First-principles data

Within rev-vdW-DF2, ScBr₃ adsorbed on the mixed aluminum/scandium-terminated (111) face of Al₃Sc already covered with 10.3 hydrogen atoms per square nanometer (A = 1.16 nm²) is found to have a work function change on adsorption of 0.80 eV and a highest harmonic wavenumber of the adsorbate of 262 cm-1.

aqueous Sc-O scission with H₃PO₄ as the etching species (ScCl₂(H₂O)-OSc(OH)₂(H₂O) cluster for Sc₂O₃) (plus 3 explicit H2O, etchant conc. 1 M, route beginning with attachment of the incoming group to the metal) was studied in ωB97M-V/SMD//B3LYP-D4 (remark: this method missed its lab check; the metal has fewer neighbors than in many solids, so may react far more easily than its film; the metal may hold too few waters; ωB97M-V's barriers on metals are below measured ones; forms with a further bridge, which can be much lower, were left out), where its gas-phase electronic part of the Gibbs energy barrier at 25 °C equals -8.9 kJ/mol, its continuum solvation part of the Gibbs energy barrier at 25 °C equals 44.9 kJ/mol, its zero-point part of the Gibbs energy barrier at 25 °C equals 5.5 kJ/mol, its thermal enthalpy part of the Gibbs energy barrier at 25 °C equals -5.5 kJ/mol and its entropic (-TΔS) part of the Gibbs energy barrier at 25 °C equals 10.2 kJ/mol.

the elementary step (CH₃)₂NNH₂* → CH₃N(CH₂)NH₂* + H* on the Rh(111) surface precovered by 2.5 Me-amd nm⁻² (1.57 nm² cell, Me-amd: N,N'-dimethylacetamidinate) was studied in harmonic transition-state theory on optB88-vdW//rev-vdW-DF2 (remark: the same calculation in rev-vdW-DF2 missed its lab check on clean surfaces' barriers; any barrier to entering the layer is left out; may be too fast, as any rise to the separated fragments isn't counted), where its log10 of the reaction probability per collision from the gas (300 °C, if the layer doesn't block it) equals -1.4.

A surface O atom (bonded to Si, and to Si of the adsorbate; level with the adsorbate-free surface's top heavy atom) beside the adsorbed product of the step O-H* + SiH3(NiPr2) → O-SiH3* + HNiPr2 on Si0.5Ge0.5(100), with OH on each dimer's Si and H on its Ge, on alternate sides of the row (coverage 0.82 per nm²) was studied in r²SCAN+rVV10 (remark: one random arrangement of the alloy; the product may have lower forms), where its bond length O-Si equals 1.65 Å and its bond length O-Si (to the adsorbate) equals 1.64 Å.

P42/nmc tetragonal HfO₂:(Y,H), Y on 6.25% of cation sites, H on 3.12% of anion sites (fully relaxed Hf₃₀Y₂O₆₂H₂ supercell, one special quasi-random structure) was studied in r²SCAN+rVV10 (remark: not checked against measurements), where its mean optical permittivity equals 4.75.

Within G0W0@ωB97X-D3(BJ)//ωB97X-D3(BJ), gaseous BCl2(NH2) (name: aminodichloroborane) is found to have a binding energy of occupied level 7 (counted from the highest, with levels of like energy grouped) of 15.7 eV, a binding energy of occupied level 8 (counted from the highest, with levels of like energy grouped) of 18.3 eV and a binding energy of occupied level 9 (counted from the highest, with levels of like energy grouped) of 18.4 eV.

Within ωB97M-V/SMD//B3LYP-D4, the aqueous cleavage of the Sc-O bond of ScCl2(H2O)-OSc(OH)2(H2O) (a cluster model of Sc2O3) by HF2⁻ (3 further explicit waters, etchant at 1 mol/L, a path on which the metal first binds the new group) (remark: this method missed its lab check; the change with temperature is unreliable; the metal has fewer neighbors than in many solids, so may react far more easily than its film; the metal may hold too few waters; ωB97M-V's barriers on metals are below measured ones; forms with a further bridge, which can be much lower, were left out) is found to have a Gibbs energy barrier at 80 °C (largest rise from the reactants or any minimum reached first) of 55.6 kJ/mol and a log10 of the Eyring rate per bond in s⁻¹ (80 °C, 1 mol/L of etchant) of 4.6.

A Sr substitutional on Al in AlN (aluminum nitride) (charge q = +1, electron spin 1, symmetry ≈ Cs) was studied in r²SCAN on HSE06 geometries, where its net spin on all the Al atoms equals -0.01 electrons, its net spin on all the N atoms equals 1.90 electrons and its net spin on all the Sr atoms equals 0.10 electrons.

An added O atom (bonded to 1 Ta at 2.02 Å and 2 Hf at 2.12 Å; 1.9 Å into the amorphous HfO2 from the electrode's outer plane) at interstitial O (1.9 Å into the amorphous HfO2 from the electrode's outer plane) in a stack of amorphous HfO2 between TaN(001) electrodes with 4.8 more O per nm² was studied in r²SCAN ΔSCF (remark: atoms' shifts narrowly missed their lab check; one small model of the interface; the stack has a lower, rebuilt form; includes a wider rearrangement of the stack; the shift's zero is unsure by a few tenths of an eV), where its core-level O 1s binding-energy shift (relative to the mean line 3 to 5.5 Å from the metal in the amorphous HfO2 without the defect) equals -0.99 eV.

Cl on O's site in amorphous InGaZnO4 (cooled at 3 K/ps) (mean over sites) was studied in r2SCAN (remark: a learned potential made the glass; not checked against measurements; some of the neutral vacancies are shallow in r2SCAN, and may ionise in a larger cell), where its Fermi level, counted upwards from the conduction band minimum, at which the ion takes two electrons and parts into a neutral O vacancy and a distant ion (charge +1) equals 0.64 eV.

Pt impurity in Ta₂N (ditantalum nitride) (P-31m, trigonal) (chemical potentials bounded by the elemental phases or spontaneous vacancy formation, competing compounds not considered) was studied in RPBE on r²SCAN geometries (remark: not checked against measurements), where its equilibrium activation energy of diffusion as an interstitial, from its most stable site (Ta-rich) equals 4.95 eV and its equilibrium activation energy of diffusion as an interstitial, from its most stable site (N-rich) equals 6.13 eV.

gaseous RhFCl2 (name: dichlorofluororhodium) was studied in G0W0@ωB97X-D3(BJ)//ωB97X-D3(BJ) (remark: not checked against measurements), where its binding energy of occupied level 1 (counted from the highest, with levels of like energy grouped) equals 10.7 eV, its binding energy of occupied level 2 (counted from the highest, with levels of like energy grouped) equals 10.8 eV, its binding energy of occupied level 3 (counted from the highest, with levels of like energy grouped) equals 11.2 eV, its binding energy of occupied level 4 (counted from the highest, with levels of like energy grouped) equals 11.2 eV, its binding energy of occupied level 5 (counted from the highest, with levels of like energy grouped) equals 11.7 eV and its binding energy of occupied level 6 (counted from the highest, with levels of like energy grouped) equals 11.7 eV.

Within r2SCAN, an O atom (bonded to 1 In and 3 Zn; 3.63 Å from the defect) at interstitial H (charge -1; as H on metal; nearest metals Zn at 1.6 Å, Zn at 1.7 Å, In at 3.0 Å, Zn at 3.0 Å and In at 3.1 Å) in amorphous InZnO_x (In/Zn = 1/3) (remark: such values missed their lab check; a learned potential made the glass; the structure isn't a minimum in HSE06; usually not the lowest form at this charge) is found to have a quadrupole coupling C_Q of ¹⁷O of 1.72 MHz and a field-gradient asymmetry η of 0.82.

Within HSE06, an O vacancy holding one H (charge 0; as H on metal; the missing O was bonded to 3 In; nearest metals In at 2.0 Å, In at 2.1 Å, In at 2.1 Å, Ga at 3.5 Å and In at 3.8 Å) in amorphous In-Ga-Zn oxide (In:Ga:Zn = 3:1:1) (remark: not checked against measurements; a learned potential made the glass; it may ionize in a larger cell) is found to have an energy relative to the mean of the two neighbouring charge states (positive if this form is never stable) of 0.17 eV.

Within RPBE//rev-vdW-DF2, Ni(CO)₄* dissociation to Ni(CO)₃* and CO* on the Si-terminated NiSi₂(111) surface at a precoverage of 15.6 Ni nm⁻² (A = 1.15 nm²) (remark: an adsorbed state may be short-lived; it may split as it lands; the saddle is mainly another motion than the bond's breaking) is found to have an activation barrier from the adsorbed reactant of 0.15 eV.

Within r²SCAN+rVV10, the reaction Si-C + H2S → Si-SH + H-C of one molecule with one Si-C bond in hybrid organosilica glass (SiCOH) with CH₂ substituted for one in four bridging oxygens (simulation cell Si₃₂C₁₆O₄₈H₃₂) (at one 1.87 Å Si–C linkage selected for a low-energy saddle point, target Si bonded to 2 O and 2 C, leaving C to 2 H and 2 Si, with Si–C–X angles of 109°, 110° and 111°) (remark: this method missed its lab check on reaction energies; the glass is a bond-switching model) is found to have a reaction energy (from the free gas and the empty glass, negative if favourable) of 0.36 eV.

near-interface N vacancy in HfO₂/GaN(0001) (Ga-face GaN(0001)/HfO₂, interface no. 1, 1.5 Å on the GaN side) was studied in TASK (remark: one site in one model; a metastable level in HSE06; the defect moves or rebonds away from this site; includes a wider rearrangement of the stack; the same calculation in HSE06 missed its lab check), where its transition level above valence band of GaN (+3/+2) equals 1.19 eV and its transition level above valence band of GaN (+2/+1) equals 1.09 eV.

A surface Si atom (bonded to 4 Ti and 2 Si, and to Si of the adsorbate; level with the adsorbate-free surface's top heavy atom; one of 2 alike) beside intact adsorbed SiCl2 on bare C54-TiSi2(001) (coverage 0.64 per nm²) was studied in r²SCAN on r²SCAN+rVV10 geometries (remark: the thin slab distorts; the surface is metastable, as it has a lower form; at best metastable, as a reacted form is lower), where its Bader charge of Si (ground state) equals -0.29 e and its Bader charge of Si (with the core hole, counting its charge) equals -1.33 e.

The reaction Ge-Ge + H2 → Ge-H + H-Ge of one molecule with one Ge-Ge bond in GeSe in non-crystalline form (at one representative 2.55 Å bond, attacked Ge coordinated to 2 Se and 2 Ge, leaving Ge coordinated to 3 Se and 1 Ge at 105°, 115° and 132° to that bond) was studied in transition-state theory on r²SCAN+rVV10 (remark: not checked against measurements; a learned potential made the glass; other bonds change too; includes a lasting rearrangement of the glass; a higher saddle may lie on the way; no tunnelling or back reaction), where its log10 of the rate per bond in s⁻¹ (in equilibrium with the gas at 1 bar, 400 °C) equals -5.5 and its log10 of the rate per bond in s⁻¹ (in equilibrium with the gas at 1 bar, 900 °C) equals -0.4.

monolayer InS (GaSe type) on monolayer SnSe₂, parallel-stacked, AbC BccB (stacking notation starts at the bottom, capitals mark anions, common in-plane lattice imposed on the layers) was studied in LDA (remark: not checked against measurements), where its theoretical band gap equals 0.7 eV.

Cu 6-atom cluster supported on TiN(111) with a complete F layer occupying the next layer of N sites (lowest-energy isomer identified, without surface reaction) was studied in r²SCAN+rVV10 (remark: this method missed its lab check; the intact adatom is only metastable; an idealized termination), where its binding energy per atom against isolated adatoms (positive if bound) equals 2.01 eV and its energy to detach one atom as an isolated adatom equals 2.84 eV.

An unsupported nanowire of diameter 0.62 nm with its axis along [0001], made of Pt₂Al₃ (P-3m1, trigonal) (periodic Al₆Pt₄ cell of 10 atoms, current parallel to the wire, at 300 K) was studied in r2SCAN (remark: not checked against measurements), where its ballistic conductance (Fermi level shifted by -0.2 eV) equals 2.03 G₀, its ballistic conductance (Fermi level shifted by -0.1 eV) equals 1.20 G₀, its ballistic conductance (Fermi level shifted by +0.1 eV) equals 0.523 G₀ and its ballistic conductance (Fermi level shifted by +0.2 eV) equals 1.10 G₀.

Within HSE06-D3(BJ)//r²SCAN+rVV10, the reaction Zr(CH3CN)2* + 4 F* → Zr vacancy + ZrF4(CH3CN)2(g) at a top Zr atom (originally bonded to 6 F; already out on the surface, 6.4 Å from its lattice site) on fluorinated m-ZrO₂(-111) with 18.0 F/nm² (rebuilt surface structure, A_cell = 1.33 nm²) (remark: not checked against measurements; a state may be metastable; includes a rearrangement of the surface; the surface has many rebuilt forms, and lower ones may exist; the surface is metastable, as it has a lower form) is found to have a desorption energy of the etch product of 4.03 eV.

Y at the Cu(111)/α-Al₂O₃(0001) coincidence interface with Al-terminated α-Al₂O₃ (area per solute 0.72 nm², supercell with 13:4 surface cells, rotation angle 13.9°, in-plane strains in Al₂O₃ of -4.2% and -4.2%) was studied in PBEsol (remark: not checked against measurements; an idealized interface, with no sites tried inside the Al2O3; the cell's two interfaces act on each other across the thin layer; a lower, rearranged form isn't counted), where its segregation energy from a substitutional site in bulk Cu (negative if bound) (most stable site) equals -3.38 eV.

Within RPBE//r²SCAN+rVV10, the etch step (*Cl)2(*O)2(*OH)3YCl → the surface without it + YCl3(g) (YCl3 leaving; once the site has reacted with 3 HCl) on pristine bixbyite Y₂O₃(111) (in-plane cell area of 1.94 nm²) (remark: not checked against measurements; it's only for a move to another site; the saddle may be that of another motion) is found to have an activation barrier of 1.17 eV, a reverse barrier (from the adsorbed products) of 0.92 eV and an overall barrier (largest rise from any state to a later one, desorption included) of 2.93 eV.

Within HSE06, Ga vacancy (V_Ga) near the heterojunction of pseudomorphic Al₀.₂₅Ga₀.₇₅N with GaN(0001) (d = 6.2 Å from interface 1 into GaN, (0001) Ga-face of GaN abutting Al₀.₂₅Ga₀.₇₅N, NN: 4 N) (remark: one site in one model; this method missed its lab check) is found to have an effective correlation energy U (charge -1) of 0.43 eV and an effective correlation energy U (charge -2) of 0.41 eV.

Within r2SCAN, a W interstitial defect in monoclinic hafnium oxide (total magnetic moment 0 μB for q = +6 and 1 μB for q = +5) (remark: an unsure charge correction; such values missed their lab check) is found to have a relaxation energy (charge +6, from the geometry of charge +5) of 0.83 eV, a Huang Rhys factor (charge +6, from the geometry of charge +5) of 20, an effective phonon energy (charge +6, along the +6/+5 configuration coordinate) of 32 meV, a relaxation energy (charge +5, from the geometry of charge +6) of 0.89 eV, a Huang Rhys factor (charge +5, from the geometry of charge +6) of 22 and an effective phonon energy (charge +5, along the +6/+5 configuration coordinate) of 33 meV.

the H₂O + Si(OH)₃(OGeF₃) reaction yielding Si(OH)₄ + GeF₃(OH) in water (1 M undissociated species in pure water, implicit solvent only) was studied in DLPNO-CCSD(T)/CBS//B3LYP-D4 plus ωB97M-V/SMD solvation (remark: checked against only a few measurements), where its Gibbs energy of reaction at 25 °C equals -9.9 kJ/mol.

Within r²SCAN+rVV10, the band of the Hf-O stretch of OH bonded to Hf (the 3rd highest in wavenumber of 3 such; 2 modes per cell) at the reacting site after the step O-HfCl(OH)2* + H2O → O-Hf(OH)3* + HCl (earlier: HfCl4 binds at O-H and loses Cl as HCl, then H2O replaces the grafted group's Cl with OH, releasing HCl (twice)) on α-cristobalite SiO₂(101) with a single-silanol density of 4.9 nm⁻² (simulation cell of 1.6 nm²) (remark: not checked against measurements; the product may have lower forms; less sure, as it couples to atoms that were held) is found to have an infrared intensity (per cell, field normal to the surface) of 20 km/mol.

Within HSE06 (partly with r²SCAN force constants) + T-matrix and Boltzmann transport, an Al substitutional on Sn in rutile tin dioxide (neutral spin-1/2 center, direction-averaged) (remark: the same calculation in r2SCAN missed its lab check; leaves out scattering by the defect's spin or reorientation) is found to have a threshold defect concentration (lowering the lattice thermal conductivity at 300 K by 10%) of 2.2e+19 cm⁻³ and a threshold defect concentration (lowering the lattice thermal conductivity at 300 K by 50%) of 2.8e+20 cm⁻³.

the third transition state in the aqueous cleavage of the Ge-Ge bond of Ge(OGeH3)2(GeH3)-GeH3 (a cluster model of germanium under its native oxide) by F⁻ (3 further explicit waters, etchant at 1 mol/L, direct path with no adduct; at this point: H transfer) was studied in ωB97M-V/SMD//B3LYP-D4, where its intrinsic atomic orbital charge on the central Ge equals 1.34 e and its intrinsic atomic orbital charge on the leaving Ge equals -0.13 e.

HI adsorbed on Mo(110) with an I precoverage of 5.3 nm⁻² (A = 1.12 nm²) was studied in rev-vdW-DF2, where its net Bader charge on the adsorbate equals -0.03 e, its work function change on adsorption equals -0.15 eV and its highest harmonic wavenumber of the adsorbate equals 1714 cm-1.